formula	space group	method	atomic volume [Å3/atom]
CdMn3Si2O8	Pmn21	r2SCAN+U	12.1
BiIrNa	I4/mmm	r2SCAN+rVV10	22.1